formula; symmetry; system; method; remark; result
boron carbide (B₄C); Cm; interstitial Ar atom, chemical potentials referenced to the elemental phases; rev-vdW-DF2 with HSE06 band edges; "a lower state may be missing; the guest may have taken a host atom's site; not checked against measurements"; "formation energy with Fermi level in mid gap 10.84 eV; most stable charge with Fermi level in mid gap 0.00 e"
Al₂AsSb; P-4m2; substitutional Zr impurity at the Al site, ordered alloy, chemical potentials referenced to the elemental phases; r2SCAN+rVV10 with HSE06 band edges; not checked against measurements; "formation energy with Fermi level in mid gap 0.64 eV; most stable charge with Fermi level in mid gap 1 e"
MgSe₂Zn; P-4m2; substitutional Ti impurity at the Zn site, ordered alloy, chemical potentials referenced to the elemental phases; rev-vdW-DF2 with HSE06 band edges; not checked against measurements; "formation energy with Fermi level in mid gap 0.00 eV; most stable charge with Fermi level in mid gap 1 e"
As2Se3; C2/m; I on Se's site, on the 4i site with 3 As neighbours at a mean 2.58 Å, with the pure elements as reservoirs; HSE06; not checked against measurements; "formation energy with Fermi level in mid gap 0.21 eV; most stable charge with Fermi level in mid gap 1 e; formation energy with Fermi level at valence band top (charge +1) -0.30 eV; formation energy with Fermi level at valence band top (charge -1) 1.25 eV"
silicon carbodiimide nitride (Si₂CN₄); Aea2; substitutional K impurity at the Si site, chemical potentials referenced to the elemental phases; HSE06; not checked against measurements; "formation energy with Fermi level in mid gap 6.53 eV; most stable charge with Fermi level in mid gap -3 e; formation energy with Fermi level at valence band top (charge +3) 4.39 eV; formation energy with Fermi level at valence band top (charge +1) 6.98 eV; formation energy with Fermi level at valence band top (charge -1) 10.51 eV; formation energy with Fermi level at valence band top (charge -2) 12.47 eV"
α-bismuth telluride; -; substitutional Se impurity at the Te site, 3a site, 6-fold coordinated by Bi, average neighbour distance 3.27 Å, with elemental reservoirs; HSE06; not checked against measurements; "formation energy with Fermi level in mid gap -0.21 eV; most stable charge with Fermi level in mid gap 0.00 e; formation energy with Fermi level at valence band top (charge 0) -0.21 eV"
CdMg₃Te₄; P-43m; substitutional C impurity at the Cd site, ordered alloy, chemical potentials referenced to the elemental phases; rev-vdW-DF2 with HSE06 band edges; not checked against measurements; "formation energy with Fermi level in mid gap 5.49 eV; most stable charge with Fermi level in mid gap 0.00 e"
Al₇N₈Sc; Cm; substitutional Pb impurity at the Al site, chemically ordered alloy, 2a site, 4 N neighbors, mean bond length 1.91 Å, elemental reservoirs; r2SCAN with HSE06 band edges; "not converged with the cell's size; not checked against measurements"; "formation energy with Fermi level in mid gap 6.04 eV; most stable charge with Fermi level in mid gap 1 e"
HZO (HfZrO₄); Cmmm; substitutional Co impurity at the Hf site, growth conditions chosen to minimise the dopant's formation energy, chemical potentials of -1.77 eV (Co) and -9.21 eV (Hf) referenced to the elements; r2SCAN with HSE06 band edges; "the host itself is unstable; the chemical potentials are unsure; not checked against measurements"; formation energy with Fermi level in mid gap 0.59 eV
luzonite-type AlAs₄Ga₃; -; substitutional Ba impurity at the Ga site, ordered alloy, chemical potentials referenced to the elemental phases; rev-vdW-DF2 with HSE06 band edges; "not converged with the cell's size; not checked against measurements"; "formation energy with Fermi level in mid gap 1.42 eV; most stable charge with Fermi level in mid gap -1 e"
Bi₃SbTe₆; R-3m; interstitial Ag atom, ordered alloy, chemical potentials referenced to the elemental phases; r2SCAN+rVV10 with HSE06 band edges; "a lower state may be missing; not checked against measurements"; "formation energy with Fermi level in mid gap 0.37 eV; most stable charge with Fermi level in mid gap 1 e"
alpha-TeO2; P41212; Ba on Te's site, with the pure elements as reservoirs; rev-vdW-DF2 with HSE06 band edges; not checked against measurements; "formation energy with Fermi level in mid gap -4.11 eV; most stable charge with Fermi level in mid gap -2 e"
AlGaSb₂; P-4m2; interstitial Fe atom, ordered alloy, chemical potentials referenced to the elemental phases; r2SCAN+rVV10 with HSE06 band edges; "a lower state may be missing; not checked against measurements"; "formation energy with Fermi level in mid gap 2.01 eV; most stable charge with Fermi level in mid gap 1 e"
cubic STO; -; substitutional Ag impurity at the Ti site, chemical potentials referenced to the elemental phases; HSE06; "a hybrid suits this metal reservoir poorly; not checked against measurements"; "formation energy with Fermi level in mid gap 11.69 eV; most stable charge with Fermi level in mid gap -2 e; formation energy with Fermi level at valence band top (charge +1) 11.75 eV; formation energy with Fermi level at valence band top (charge -1) 13.57 eV; formation energy with Fermi level at valence band top (charge -2) 15.02 eV; formation energy with Fermi level at valence band top (charge -3) 17.08 eV"
rutile titanium dioxide; -; interstitial Cu atom, chemical potentials referenced to the elemental phases; HSE06; "a lower state may be missing; not checked against measurements"; formation energy with Fermi level in mid gap 0.18 eV
rock-salt lead selenide; Fm-3m; substitutional Al impurity at the Pb site, chemical potentials referenced to the elemental phases; rev-vdW-DF2 with HSE06 band edges; not checked against measurements; "formation energy with Fermi level in mid gap 0.03 eV; most stable charge with Fermi level in mid gap 1 e"
2H-molybdenum ditelluride; -; substitutional Cd impurity at the Mo site, chemical potentials referenced to the elemental phases; r2SCAN+rVV10 with HSE06 band edges; not checked against measurements; "formation energy with Fermi level in mid gap 3.33 eV; most stable charge with Fermi level in mid gap 0.00 e"
AlAs₈Ga₇; F-43m; substitutional Na impurity at the Ga site, ordered alloy, 24g site, 4 As nearest neighbours at a mean 2.46 Å, elemental reservoirs; r2SCAN with HSE06 band edges; "a lower state may be missing; not checked against measurements"; "formation energy with Fermi level in mid gap 2.08 eV; most stable charge with Fermi level in mid gap -2 e"
MgAl2O4 spinel; Fd-3m; Cd on Al's site, with the pure elements as reservoirs; rev-vdW-DF2 with HSE06 band edges; "not converged with the cell's size; not checked against measurements"; "formation energy with Fermi level in mid gap 6.48 eV; most stable charge with Fermi level in mid gap -1 e"
stibnite Sb2S3; Pnma; O on S's site, on the 4c site with 3 Sb neighbours at a mean 2.63 Å, with the pure elements as reservoirs; HSE06; "a lower state may be missing; not checked against measurements"; "formation energy with Fermi level in mid gap -1.20 eV; most stable charge with Fermi level in mid gap 0.00 e; formation energy with Fermi level at valence band top (charge 0) -1.20 eV"
Al₃GaP₄; P-43m; interstitial O atom, ordered alloy, chemical potentials referenced to the elemental phases; HSE06; "a lower state may be missing; not checked against measurements"; "formation energy with Fermi level in mid gap -1.63 eV; most stable charge with Fermi level in mid gap 0.00 e; formation energy with Fermi level at valence band top (charge 0) -1.63 eV; formation energy with Fermi level at valence band top (charge -2) 1.72 eV"
Ge₄S₃Se; P-1; substitutional Ti impurity at the Ge site, ordered alloy, 2i site 3-fold coordinated by S, average bond length 2.44 Å, elemental reservoirs; rev-vdW-DF2 with HSE06 band edges; not checked against measurements; "formation energy with Fermi level in mid gap -0.70 eV; most stable charge with Fermi level in mid gap 0.00 e"
indium phosphide (InP); -; substitutional Ce impurity at the In site, chemical potentials referenced to the elemental phases; r2SCAN+rVV10 with HSE06 band edges; not checked against measurements; "formation energy with Fermi level in mid gap -0.71 eV; most stable charge with Fermi level in mid gap 0.00 e"
Al₈As₇Sb; F-43m; substitutional Sn impurity at the As site, ordered alloy, 24g site, 4 Al nearest neighbours at a mean 2.47 Å, elemental reservoirs; rev-vdW-DF2 with HSE06 band edges; not checked against measurements; "formation energy with Fermi level in mid gap 2.32 eV; most stable charge with Fermi level in mid gap 0.00 e"
Al₃InP₄; P-43m; substitutional Ge impurity at the Al site, ordered alloy, chemical potentials referenced to the elemental phases; rev-vdW-DF2 with HSE06 band edges; not checked against measurements; "formation energy with Fermi level in mid gap 1.50 eV; most stable charge with Fermi level in mid gap 1 e"